Computed values

Ti3CaO7 (C2/c) was studied in r2SCANh, where its formation energy equals -3.39 eV/atom.